First-principles data

- monoclinic AlSe₃Y [#6]: r2SCAN+rVV10 Y-projected mean phonon frequency 143 1/cm, Al-projected mean phonon frequency 312 1/cm, Se-projected mean phonon frequency 142 1/cm
- orthorhombic calcium azide [#70]: r2SCAN meta-GGA band center of the strongest IR absorption 2181 1/cm, I_IR of the strongest band 2209 km/mol, total integrated IR intensity 4582 km/mol, ω_LO,max 2258 1/cm
- tetragonal AgCl₂Cs [#129]: r2SCAN+rVV10 energy above the convex hull 0.0 meV/atom, cohesive energy of the solid 3.16 eV/atom, ρ 4.25 g/cc
- tetragonal Hf₂O₅Se₂Y₂ [#139]: r2SCAN meta-GGA ω_LO,max 956 1/cm